| Compound | Symmetry | Case | Theory | Result |
|---|---|---|---|---|
| Sr$_2$Ti$_3$O$_8$ | C2/m, no. 12 | - | r²SCAN | Fröhlich polaron coupling constant α$_h$ of valence-band holes 6.13; high-frequency dielectric constant ε$_∞$ used in the polaron model 4.35; ε$_{static}$ (polaron model input) 84.0; mode-averaged longitudinal polar-optical phonon energy 67 meV |
| Zn2VO4 | Imma | neutral O vacancy | r²SCAN | net magnetic moment of the vacancy supercell relative to the pristine supercell 1.98 Bohr magnetons |
| MnAu$_3$(IO$_3$)$_6$ | P-1, no. 2 | - | r2SCAN, with faces that a learned potential relaxed and DFT didn't | E$_{form}$ of a 5 nm particle from MLFF-relaxed slabs not re-relaxed in DFT -0.256 eV atom⁻¹ |
| Y3Te2 | Pnma | - | r²SCAN | mass density 6.04 g/cc; ΔE vs. competing phases -4 meV/atom; cohesive energy 4.63 eV atom⁻¹; density of states at the Fermi level 0.38 per eV per atom |